According to DFT-r2SCAN, Cu2MgGeTe4 (I-4, tetragonal) has a volume per atom of 28.4 Å³ per atom.
According to DFT-PBEsol, TiCoIrPt (P4222, tetragonal) has a density of electronic states g(E) within roughly 0.4 eV on either side of the Fermi level of 1.034 states/eV per atom, a near-EF spin polarization of -41.82 % and a largest on-site spin moment of 1.432 Bohr magnetons.
At the MS-B86bl level, Nb2ZrTaW4Si4 (Amm2) shows a density of electronic states g(E) within roughly 0.4 eV on either side of the Fermi level of 0.683 states/eV per atom.
According to DFT-HSE06, FePtCo14 (Amm2, orthorhombic) (remark: doubtful: it includes the strain energy of another functional's geometry) has a formation enthalpy of -0.18 eV atom⁻¹.
According to PET-OMat-S (machine-learned potential), rhombohedral LaAlO3 (R-3c) (+1.5% shear strain between [0001] and [11-20]) has a strain-induced change in total energy of 0.475 meV per atom and a tangential stress of 1.407 GPa.
According to DFT-r2SCAN, Ni7Zn3 (C2/m) (spins ferromagnetic) (remark: doubtful) has a volume per atom of 11.1 Å³ per atom.
At the r²SCAN+rVV10 level, C8H2Cl4O4 (C2/m, monoclinic) (at 4.5 GPa) (remark: doubtful) shows a hole effective mass (harmonic mean over directions) of 3.094 m_e.
According to AM05, CsCl-type CaO (at 4 GPa) has a hole effective mass (harmonic mean over directions) of 0.688 m_e.
According to DFT-r2SCAN, Fe2Ni (Immm, orthorhombic) (remark: doubtful: it relaxed to a cell whose proportions differ from the given one's by over 8%) has a density of electronic states g(E) within roughly 0.2 eV on either side of the Fermi level of 0.550 states/eV per atom, an average Fermi velocity of 4.483 10⁵ m/s, a near-EF spin polarization of -54.02 % and a largest on-site spin moment of 2.911 Bohr magnetons.
At the HSE06+BSE level, tetragonal pentaerythritol (C5H12O4) (at 4 GPa) shows a binding energy Eb of the lowest-energy direct exciton of 1.188 eV, an EX (lowest bright state) of 5.947 eV and a refractive index n at 589 nm with electron-hole interaction of 1.685.
At the HLE17 level, Ti2Al3 (I4/mmm, tetragonal) shows a density of electronic states g(E) within roughly 0.2 eV on either side of the Fermi level of 0.779 states/eV per atom.
At the rVV10 level, CS2 (Pnma, orthorhombic) (at 1.5 GPa) shows a volume per atom of 22.2 Å³ per atom.